Simulation summary

| Compound | Symmetry | System | Functional | Remark | Result |
|---|---|---|---|---|---|
| indium gallium zinc oxide | No. 10 | vacancy–lithium defect pair (V_O–Li_Zn), cation-ordered structure, O site coordinated by 3 In + 1 Zn, average distance 2.12 Å, total magnetic moment 0 μB for q = +1 and 1 μB for q = 0, metastable configuration for q = +1 | HSE06 + one-dimensional multiphonon theory | one charge is never the lowest (negative U); from an extrapolated curve; other routes probably dominate; near or past the s-wave limit, so it only shows fast capture; such values missed their lab check badly, and real capture can be far faster | electron capture cross-section σn at 300 K via direct multiphonon emission, defect charge q = +1 before capture 9.4e-15 cm²; electron capture cross-section σn at 150 K via direct multiphonon emission, defect charge q = +1 before capture 4.9e-16 cm²; electron capture cross-section σn at 450 K via direct multiphonon emission, defect charge q = +1 before capture 2.8e-14 cm²; Cn (300 K, direct multiphonon capture, defect charge q = +1 before capture) 2.2e-07 cm³/s; local Arrhenius activation energy of the electron-capture cross-section σn at about 300 K, trap charge +1 before capture 0.09 eV |
| clean (0001) surface of ruthenium | - | reaction C2H5O* → C2H4O + H* at a full inhibitor layer of ethanol (bound by EtOH → C2H5O* + ½ H2; 5.7 per nm²), in-plane cell area 1.57 nm² | r2SCAN+rVV10 | this method missed its lab check on layers' densities and losses | barrier height 0.62 eV; energy of reaction to the adsorbed products -0.02 eV; E_rxn, separated final state 1.34 eV; reaction energy for desorption of the gaseous product 1.37 eV |
| α-quartz silicon(IV) oxide | - | hydrogen–tin defect pair (H_i–Sn_Si), charge 0, spin 1/2, about C1 symmetry, nucleus: O with 1 Si at 1.60 Å and 1 Sn at 2.01 Å, 2.01 Å from the atom with the most spin | DD-PBE0 on HSE06 geometries | - | Fermi contact hyperfine coupling a_iso of ¹⁷O -79.2 MHz; ¹⁷O dipolar hyperfine coupling T (A∥ = a_iso + 2T) -22.5 MHz; electric quadrupole interaction constant eQV_zz/h of O-17 -4.33 MHz; Voronoi atomic spin population ρ 0.130 electrons |
| gaseous HfH2F | - | name: fluorodihydridohafnium | PBE0-D3(BJ)//ωB97X-D3(BJ) | not checked against measurements; a structure keeps a stray imaginary mode | vertical IP 8.04 eV; adiabatic ionisation potential (AIP) 7.46 eV; VEA 0.54 eV; EA_ad 0.56 eV |